DFT results

When a freestanding sheet of In2SeS [P3m1] (1 layer thick) is calculated with GLLB-SC, the direction-averaged hole mass mh (harmonic mean) is 4.014 mₑ.
We ran GGA-PBEsol on Ge3Sn3N8 [P-6] (remark: doubtful) and found that its direction-averaged hole mass mh (harmonic mean) is 1.819 mₑ.